DFT results

| Crystal | Space group | Case | Functional | Remark | Result | experimental value |
|---|---|---|---|---|---|---|
| VTaC | No. 11 | - | optB88-vdW | - | density of electronic states g(E) within roughly 0.2 eV on either side of the Fermi level 0.422 states/eV per atom | - |
| B2NP | P-4m2 | - | r2SCAN | - | calculated direct gap E_g,dir 1.573 eV | - |
| SrZrN2 | R-3m | +3.6% biaxial strain in the (0001) plane | HSE06 | - | calculated direct gap E_g,dir 1.713 eV; total energy per atom referenced to zero strain 42.43 meV atom⁻¹; average in-plane normal stress (+ tensile, − compressive) 12.43 GPa | - |
| Sr3CuAg2As3 | No. 155 | under 4 GPa pressure | r2SCAN | - | density of electronic states g(E) within roughly 0.2 eV on either side of the Fermi level 0.132 states/eV per atom | - |
| Sr2GeO4 | I4/mmm | - | B3LYP | - | calculated VBM–CBM gap 4.87 eV | - |
| Na2ScF5 | Immm | at 6 GPa | r2SCAN+SOC | - | V/N 12.9 Å3/atom | - |
| Sr2BN2Br | No. 166 | - | revTPSS | - | V/N 21.9 Å3/atom | - |
| MnS (manganese sulfide) | No. 36 | in the unit cell of MnSe | r2SCANh | - | net magnetization 0.00 Bohr magnetons per atom | - |
| SrMgAsI | No. 166 | - | PET-OMat-S+D3(BJ) (machine-learned potential) | - | V/N 31.2 Å3/atom | - |
| Ga4As3Sb | No. 115 | in the unit cell of In4As3Sb | r2SCAN0 | doubtful: the run may have ended in a false, metastable or unconverged electronic or spin state | calculated direct gap E_g,dir 0.638 eV | GaAs0.75Sb0.25 (alloy, F-43m): band gap 1.08 eV (film, 300 K, photoemission) |
| RhPtGe | F-43m | - | LDA | - | lowest zone-center optical phonon frequency (negative if imaginary) 188.1 cm^-1 | - |
| Ba2AlNbO6 (barium aluminum niobate) | No. 225 | [111] axis strained uniaxially by +1% | r2SCAN | - | cell length a 7.993 angstrom; density ρ 6.382 g/cc; avg. NN distance r_NN 2.151 angstrom; shortest center-to-vertex distance in the Al coordination polyhedron 1.980 angstrom; longest Al bond length in the first coordination shell 1.980 angstrom; average strain perpendicular to the loading direction -0.186 % | - |
| TaPt5 | C2/m | -3% biaxial strain in the (001) plane | r2SCAN | - | density of electronic states g(E) within roughly 0.2 eV on either side of the Fermi level 0.567 states/eV per atom; total energy per atom referenced to zero strain 31.11 meV atom⁻¹; average in-plane normal stress (+ tensile, − compressive) -10.82 GPa | - |
| MgCdSSe | No. 25 | - | LDA (VWN) | - | calculated VBM–CBM gap 1.40 eV | - |
| Nb3Co2Al3 | No. 189 | - | r2SCAN | - | V/N 15.4 Å3/atom | - |
| BeZn4SSe4 | No. 160 | - | HSE06 | - | calculated direct gap E_g,dir 2.716 eV; hole effective mass (harmonic mean over directions) 0.378 m₀; VRH shear modulus G 33.05 GPa; Young's modulus (Voigt–Reuss–Hill average) 85.22 GPa; elastic modulus C11 116.0 GPa; elastic modulus C12 44.65 GPa | - |